Co2TiB4 (Immm) was studied in r²SCAN, where its E_form equals -0.58 eV atom⁻¹.
Cd2MgTe2S (Imm2) was studied in r2SCAN+rVV10, where its E_form equals -0.81 eV atom⁻¹.
Within HSEsol, Cu8TlAl27As18Se18 (P-4m2) is found to have an E_form of -0.67 eV atom⁻¹.
Within HSEsol, GaBe2CuTe4 (I-42m) is found to have an E_form of -0.43 eV atom⁻¹.
Within PBEsol, CuNi2Y6 (Immm) is found to have an E_form of -0.23 eV atom⁻¹.
Al2La4O (I4/mmm) was studied in r2SCAN+rVV10, where its E_form equals -1.05 eV atom⁻¹.
Within r2SCAN+rVV10, CeHCl2 (P63/mmc) is found to have an E_form of -2.08 eV atom⁻¹.
Within HSE06, Ag3SbSe4 (Pmn21) is found to have an E_form of -0.21 eV atom⁻¹.
Within HSE06, Ti3SnO8 (Immm) is found to have an E_form of -2.78 eV atom⁻¹.
Within r²SCAN, body-centered cubic tantalum metal is found to have an E_form of 0.00 eV atom⁻¹.
Within r²SCAN, lambda-manganese dioxide is found to have an E_form of -1.93 eV atom⁻¹. In experiments on MnO2 (phase not stated), the formation enthalpy is -520 kJ/mol (298 K).
WTeO6 (P21/c) was studied in r2SCAN+rVV10, where its E_form equals -1.65 eV atom⁻¹.